Calculated properties

- triclinic C$_{10}$H$_6$N$_2$Se$_2$ [P$\bar{1}$]: r2SCAN+D3(BJ) Voigt–Reuss–Hill shear modulus 4.50 GPa, Young's modulus (Voigt–Reuss–Hill average) 12.01 GPa, Poisson's ratio (Hill) 0.334
- monoclinic Ti$_2$PdNiSi$_4$ [Pm]: PET-OMat-S (machine-learned potential) Voigt–Reuss–Hill shear modulus 48.70 GPa, Young's modulus (Voigt–Reuss–Hill average) 130.5 GPa, Poisson's ratio (Hill) 0.340, isotropic aggregate V$_P$ 6.117 km s⁻¹, transverse elastic wave velocity in the polycrystal 3.012 km s⁻¹, elastic Debye temperature θ$_D$ 413.6 K
- rhombohedral iron(III) selenide (Fe$_2$Se$_3$) [R$\bar{3}$]: MACE-MPA-0 (machine-learned potential) Voigt–Reuss–Hill shear modulus 29.58 GPa, Young's modulus (Voigt–Reuss–Hill average) 69.49 GPa, elastic constant C$_{11}$ 83.06 GPa, elastic constant C$_{12}$ 14.74 GPa, elastic constant C$_{13}$ 21.22 GPa, elastic constant C$_{33}$ 47.54 GPa
- hexagonal NbFeAs [P$\bar{6}$2m]: PET-OMat-S (machine-learned potential) (remark: not the ground state) Voigt–Reuss–Hill shear modulus 73.27 GPa, Young's modulus (Voigt–Reuss–Hill average) 189.7 GPa, elastic constant C$_{11}$ 239.3 GPa, elastic constant C$_{12}$ 92.43 GPa, elastic constant C$_{13}$ 121.7 GPa, elastic constant C$_{33}$ 233.7 GPa
- Ir8Ag [I4/mmm]: SevenNet-l3i5 (machine-learned potential) Voigt–Reuss–Hill shear modulus 93.00 GPa, Young's modulus (Voigt–Reuss–Hill average) 252.5 GPa, elastic constant C$_{11}$ 440.4 GPa, elastic constant C$_{12}$ 196.1 GPa, elastic constant C$_{13}$ 252.4 GPa, elastic constant C$_{33}$ 373.7 GPa
- monoclinic TaMoV$_2$GeSi [Pm]: PET-OMat-S (machine-learned potential) Voigt–Reuss–Hill shear modulus 77.27 GPa, Young's modulus (Voigt–Reuss–Hill average) 204.2 GPa, Poisson's ratio (Hill) 0.322, isotropic aggregate V$_P$ 5.708 km s⁻¹, transverse elastic wave velocity in the polycrystal 2.928 km s⁻¹, elastic Debye temperature θ$_D$ 398.4 K
- trigonal LaLiCdAs$_2$ [P3m1]: PET-OMAD-S (machine-learned potential) Voigt–Reuss–Hill shear modulus 32.19 GPa, Young's modulus (Voigt–Reuss–Hill average) 81.94 GPa, elastic constant C$_{11}$ 104.2 GPa, elastic constant C$_{12}$ 39.27 GPa, elastic constant C$_{13}$ 39.31 GPa, elastic constant C$_{33}$ 97.44 GPa
- V5ZnC2 [Immm]: PET-OMat-S (machine-learned potential) Voigt–Reuss–Hill shear modulus 89.02 GPa, Young's modulus (Voigt–Reuss–Hill average) 232.1 GPa, Poisson's ratio (Hill) 0.303, isotropic aggregate V$_P$ 7.119 km s⁻¹, transverse elastic wave velocity in the polycrystal 3.782 km s⁻¹, elastic Debye temperature θ$_D$ 557.8 K